{"formula": "near-interface N-Al3 dangling bond for Al₂O₃ on Al₀.₂₅Ga₀.₇₅N(0001)", "case": "1.3 Å from the Al₂O₃/N-face Al₀.₂₅Ga₀.₇₅N(0001̄) interface (interface 2), on the Al₀.₂₅Ga₀.₇₅N side", "xc": "HSE", "remark": "one site in one model; shallow levels aren't counted", "stable charge with the Fermi level at the VBM of Al0.25Ga0.75N [e]": 1, "stable charge with the Fermi level at the CBM of Al0.25Ga0.75N [e]": -1}